| formula | space group | theory | formation energy [eV per atom] |
|---|---|---|---|
| La₅Ru₂Te₂ | #64 | r²SCAN+rVV10 | -0.91 |
| Y₂CuTiS₅ | #36 | r²SCAN | -1.80 |
| NaBa4Am3O12 | Im-3m | r²SCAN | -2.83 |
| MoNi4Ru | C2/m | r²SCAN | 0.03 |